Simulation summary

1. ordered In<sub>0.6</sub>Al<sub>0.4</sub>P (R3m, rhombohedral): MACE-MPA-0 (machine-learned potential) Voigt–Reuss–Hill shear modulus 34.68 GPa, VRH-averaged elastic modulus E 90.92 GPa, elastic tensor component C<sub>11</sub> 135.8 GPa, elastic tensor component C<sub>12</sub> 57.00 GPa, elastic tensor component C<sub>13</sub> 46.98 GPa, elastic tensor component C<sub>33</sub> 147.3 GPa